Simulation summary

r2SCAN predicts that SrP2O4F4 (No. 15) has a volume per atom of 12.1 Å3/atom.